Computed values

rhombohedral LiAgCl$_2$ in R-3m
functional: r2SCAN+rVV10
heat of formation: -1.36 eV per atom

monoclinic Ta$_2$Nb$_3$N$_5$ in C2/m
functional: GGA-PBEsol
heat of formation: -1.15 eV per atom

monoclinic BaBiO3 in C2/m
functional: GGA-PBE
heat of formation: -1.78 eV per atom

Cu4Cl3Br in P3m1
functional: r2SCAN+D3(BJ)
remark: doubtful: it includes the strain energy of another functional's geometry
heat of formation: -0.50 eV per atom

tetragonal LiSc in P4/mmm
functional: DFT-LDA
remark: doubtful: it includes the strain energy of another functional's geometry
heat of formation: 0.15 eV per atom

monoclinic CsRb$_3$Se$_6$ in Cm
functional: GGA-PBEsol
heat of formation: -0.81 eV per atom

GaAlPSb in R3m
functional: GGA-PBEsol
remark: doubtful: it includes the strain energy of another functional's geometry
heat of formation: -0.25 eV per atom

MgSiN2 in P3m1
functional: GGA-PBE
heat of formation: -0.82 eV per atom

SiSe2 in Pa-3
functional: rev-vdW-DF2
heat of formation: -0.02 eV per atom
observed: SiSe2 (phase not stated): formation enthalpy = -177.6 kJ/mol (single crystal, 298.15 K, fluorine combustion calorimetry)

rhombohedral PbSrF$_4$ in R-3m
functional: PW91
heat of formation: -3.17 eV per atom

orthorhombic TaNiGe$_2$Si$_2$ in F222
functional: GGA-PBE
heat of formation: 0.03 eV per atom

tetragonal HfNb$_2$N$_3$ in P4/mmm
functional: r²SCAN
heat of formation: -1.44 eV per atom

Ru3Ga in P63/mmc
functional: LAK
remark: doubtful: it includes the strain energy of another functional's geometry
heat of formation: -0.04 eV per atom

trigonal IrPtO$_4$ in P-3m1
functional: PBE+D3(BJ)
heat of formation: -0.49 eV per atom

NiAs-type CuSn
functional: revPBE
remark: doubtful: it includes the strain energy of another functional's geometry
heat of formation: 0.02 eV per atom

cubic Cs$_2$SiF$_6$ in Fm-3m
functional: GGA-PBEsol
heat of formation: -3.22 eV per atom
observed: formation enthalpy = -2801 kJ/mol (298 K)

monoclinic HfNb$_5$N$_6$ in C2/m
functional: MACE-MPA-0 (machine-learned potential)
heat of formation: -1.12 eV per atom

tetragonal Lu$_2$LaAlO$_6$ in I4/m
functional: revPBE
remark: doubtful: it includes the strain energy of another functional's geometry
heat of formation: -2.73 eV per atom

monoclinic Ca$_2$FeIn$_2$O$_6$ in C2/m
functional: PBE+U
heat of formation: -2.19 eV per atom

hexagonal PdNi in P-6m2
functional: DFT-LDA
heat of formation: 0.12 eV per atom

orthorhombic Zn$_4$STe$_2$Se in Pmm2
functional: RPBE
heat of formation: -0.54 eV per atom

cubic Rb$_2$AuGaH$_6$ in Fm-3m
functional: GGA-PBE
remark: doubtful: it includes the strain energy of another functional's geometry
heat of formation: 0.00 eV per atom

trigonal InGa$_2$N$_3$ in P3m1
functional: r²SCAN
heat of formation: -0.39 eV per atom

rhombohedral NaSbSeTe in R3m
functional: r²SCAN
remark: doubtful: it includes the strain energy of another functional's geometry
heat of formation: -0.62 eV per atom

monoclinic WHfS$_2$Se$_2$ in Pm
functional: PBE+D3(BJ)
heat of formation: -0.93 eV per atom

monoclinic Mo$_2$SeTe$_3$ in P2$_1$/m
functional: DFT-LDA
remark: doubtful: it includes the strain energy of another functional's geometry
heat of formation: -0.37 eV per atom

rock-salt HfN in Fm-3m
functional: GGA-PBE
heat of formation: -1.71 eV per atom
observed: formation enthalpy = -88.2 kcal/mol, or -1.91 eV/atom (B1, 298 K)

triclinic Zn$_4$S$_2$SeTe in P1, P1 order with 54% unlike pairs
functional: PET-OMat-S (machine-learned potential)
heat of formation: -0.67 eV per atom

hexagonal NbSTe in P-6m2
functional: DFT-LDA
remark: doubtful: it includes the strain energy of another functional's geometry
heat of formation: -0.79 eV per atom

monoclinic Ge$_3$Sn in P2$_1$/m
functional: PET-OMAD-S (machine-learned potential)
heat of formation: 0.07 eV per atom

cubic LaCoP in P2$_1$3
functional: GGA-PBE
heat of formation: -1.01 eV per atom

cubic MoNiSi in F-43m
functional: GGA-PBE
remark: doubtful: it includes the strain energy of another functional's geometry
heat of formation: 0.02 eV per atom